half-Heusler ScAuSn (F-43m), electron carriers by HSE06 + spin-orbit coupling → Seebeck coefficient α for a doping density of 1e+18/cm³ at 900 K -34 uV/K, Seebeck coefficient α for a doping density of 1e+19/cm³ at 900 K -56 uV/K, Seebeck coefficient α for a doping density of 1e+20/cm³ at 900 K -184 uV/K, Seebeck coefficient α for a doping density of 1e+21/cm³ at 900 K -108 uV/K
BiMg2GaO6 (R3), valence-band holes by HSE06 + spin-orbit coupling → Seebeck coefficient α for a doping density of 1e+18/cm³ at 900 K 884 uV/K, Seebeck coefficient α for a doping density of 1e+19/cm³ at 900 K 686 uV/K, Seebeck coefficient α for a doping density of 1e+20/cm³ at 900 K 488 uV/K, Seebeck coefficient α for a doping density of 1e+21/cm³ at 900 K 291 uV/K
CuAl(SO4)2 (C2/m), valence-band holes by r2SCAN + spin-orbit coupling (remark: The holes are so heavy that they may hop rather than move in bands, which the calculation assumes) → Seebeck coefficient α for a doping density of 1e+18/cm³ at 900 K 825 uV/K, Seebeck coefficient α for a doping density of 1e+19/cm³ at 900 K 626 uV/K, Seebeck coefficient α for a doping density of 1e+20/cm³ at 900 K 428 uV/K, Seebeck coefficient α for a doping density of 1e+21/cm³ at 900 K 224 uV/K
Ga3AsTe2Se (Cm), electrons by HSE06 + spin-orbit coupling → Seebeck coefficient α for a doping density of 1e+18/cm³ at 900 K -565 uV/K, Seebeck coefficient α for a doping density of 1e+19/cm³ at 900 K -371 uV/K, Seebeck coefficient α for a doping density of 1e+20/cm³ at 900 K -198 uV/K, Seebeck coefficient α for a doping density of 1e+21/cm³ at 900 K -75 uV/K
RuBi4I2 (I4/m), valence-band holes by r2SCAN + spin-orbit coupling (remark: The undoped crystal's own electrons and holes change the coefficient by 10 μV/K or more up to 10¹⁹ per cm³ at 600 K and up to 10²⁰ at 900 K, and the second set's often at heavier doping and lower temperature too. Those values, of which some even have their sign reversed, hang on the gap, and on giving electrons and holes the same relaxation time. r2SCAN usually makes a gap too narrow. HSE06 gives these bands a gap of 0.83 eV) → Seebeck coefficient α for a doping density of 1e+18/cm³ at 900 K -298 uV/K, Seebeck coefficient α for a doping density of 1e+19/cm³ at 900 K -202 uV/K, Seebeck coefficient α for a doping density of 1e+20/cm³ at 900 K 302 uV/K, Seebeck coefficient α for a doping density of 1e+21/cm³ at 900 K 178 uV/K
double perovskite Sr2CaTeO6, valence-band holes by HSE06 + spin-orbit coupling (remark: The holes are so heavy that they may hop rather than move in bands, which the calculation assumes) → Seebeck coefficient α for a doping density of 1e+18/cm³ at 900 K 904 uV/K, Seebeck coefficient α for a doping density of 1e+19/cm³ at 900 K 705 uV/K, Seebeck coefficient α for a doping density of 1e+20/cm³ at 900 K 507 uV/K, Seebeck coefficient α for a doping density of 1e+21/cm³ at 900 K 310 uV/K
K2SrCdSb2 (Pmc21), electron carriers by r2SCAN + spin-orbit coupling (remark: The undoped crystal's own electrons and holes change the coefficient by 10 μV/K or more up to 10¹⁸ per cm³ at 900 K, and the second set's often at heavier doping and lower temperature too. Those values hang on the gap, and on giving electrons and holes the same relaxation time. r2SCAN usually makes a gap too narrow. HSE06 gives these bands a gap of 0.73 eV) → Seebeck coefficient α for a doping density of 1e+18/cm³ at 900 K -316 uV/K, Seebeck coefficient α for a doping density of 1e+19/cm³ at 900 K -238 uV/K, Seebeck coefficient α for a doping density of 1e+20/cm³ at 900 K -115 uV/K
AgInS2 (R-3m), valence-band holes by HSE06 + spin-orbit coupling → Seebeck coefficient α for a doping density of 1e+18/cm³ at 900 K 260 uV/K, Seebeck coefficient α for a doping density of 1e+19/cm³ at 900 K 576 uV/K, Seebeck coefficient α for a doping density of 1e+20/cm³ at 900 K 395 uV/K, Seebeck coefficient α for a doping density of 1e+21/cm³ at 900 K 203 uV/K
ZrSe3 (P21/m), electron carriers by r2SCAN + spin-orbit coupling (remark: The undoped crystal's own electrons and holes change the coefficient by 10 μV/K or more up to 10¹⁸ per cm³ at 600 K and up to 10¹⁹ at 900 K, and the second set's often at heavier doping and lower temperature too. Those values hang on the gap, and on giving electrons and holes the same relaxation time. r2SCAN usually makes a gap too narrow. HSE06 gives these bands a gap of 0.93 eV) → Seebeck coefficient α for a doping density of 1e+18/cm³ at 900 K -240 uV/K, Seebeck coefficient α for a doping density of 1e+19/cm³ at 900 K -372 uV/K, Seebeck coefficient α for a doping density of 1e+20/cm³ at 900 K -302 uV/K, Seebeck coefficient α for a doping density of 1e+21/cm³ at 900 K -130 uV/K
BaMg5Si3 (Cmcm), holes by r2SCAN + spin-orbit coupling (remark: The undoped crystal's own electrons and holes change the coefficient by 10 μV/K or more up to 10¹⁹ per cm³ at 300 K, up to 10²⁰ at 600 K and up to 10²⁰ at 900 K, and the second set's often at heavier doping and lower temperature too. Those values, of which some even have their sign reversed, hang on the overlap, and on giving electrons and holes the same relaxation time. r2SCAN can close a real gap. HSE06 gives these bands a gap of 0.07 eV) → Seebeck coefficient α for a doping density of 1e+18/cm³ at 900 K -7 uV/K, Seebeck coefficient α for a doping density of 1e+19/cm³ at 900 K 0 uV/K, Seebeck coefficient α for a doping density of 1e+20/cm³ at 900 K 62 uV/K, Seebeck coefficient α for a doping density of 1e+21/cm³ at 900 K 88 uV/K
Ba2Zn3As2O2 (I4/mmm), valence-band holes by HSE06 + spin-orbit coupling → Seebeck coefficient α for a doping density of 1e+18/cm³ at 900 K 586 uV/K, Seebeck coefficient α for a doping density of 1e+19/cm³ at 900 K 436 uV/K, Seebeck coefficient α for a doping density of 1e+20/cm³ at 900 K 250 uV/K, Seebeck coefficient α for a doping density of 1e+21/cm³ at 900 K 98 uV/K
HfGeSe (P4/nmm), holes by HSE06 + spin-orbit coupling → Seebeck coefficient α for a doping density of 1e+18/cm³ at 900 K 23 uV/K, Seebeck coefficient α for a doping density of 1e+19/cm³ at 900 K 24 uV/K, Seebeck coefficient α for a doping density of 1e+20/cm³ at 900 K 35 uV/K, Seebeck coefficient α for a doping density of 1e+21/cm³ at 900 K 67 uV/K